Task: estimate the LDA result for TiNbN2 [P4/mmm, No. 123].
Answer: atomic volume 9.8 Å3/atom

Q: What does GGA-PBE give for CuGaSiO4 [Cc, No. 9]?
A: The theoretical E_g (direct) is 1.058 eV.

Task: estimate the SevenNet-0 (machine-learned potential) result for gray antimony (Sb) (-2% biaxial strain in the (0001) plane).
Answer: strain energy 5.036 meV atom⁻¹ and avg. in-plane stress (+ = tension) -1.285 GPa

Q: What does r²SCAN give for rock-salt calcium monotelluride?
A: The static dielectric constant κ is 11.5.

Task: estimate the AM05 result for Ti4CoAl7 [Imm2, No. 44] (-1.5% biaxial strain in the (001) plane).
Answer: density of electronic states g(E) within roughly 0.4 eV on either side of the Fermi level 0.582 states/eV per atom, strain energy 5.151 meV atom⁻¹ and avg. in-plane stress (+ = tension) -3.889 GPa

Task: estimate the revPBE result for LaCu4Ni [Cmmm] (-3% biaxial strain in the (001) plane, other dimensions held).
Answer: density of electronic states g(E) within roughly 0.2 eV on either side of the Fermi level 0.514 states/eV per atom

Task: estimate the GGA-PBE result for La2YLuO6 [P3m1, No. 156] (+1.5% uniaxial strain along [11-20]) (remark: doubtful).
Answer: electron effective mass 1.62 m0

Q: What does MACE-MPA-0 (machine-learned potential) give for Na6CS [P-6m2, No. 187]?
A: The atomic volume is 22.0 Å3/atom.

Q: What does HSE06 give for a 2D form of MoSTe (remark: doubtful)?
A: The ionisation energy is 4.77 eV.

Task: estimate the mBJ result for MgZn2S3 [P3m1, No. 156].
Answer: theoretical electronic band gap 3.90 eV

Task: estimate the PET-OMat-S (machine-learned potential) result for h-TiAl2 (+1.5% biaxial strain in the (001) plane, other dimensions held).
Answer: strain energy 5.361 meV atom⁻¹ and avg. in-plane stress (+ = tension) 3.424 GPa

Task: estimate the GGA-PBE result for Ca2TiVO6 [P4/mmm, No. 123] (remark: doubtful).
Answer: net magnetization 0.06 μ_B/atom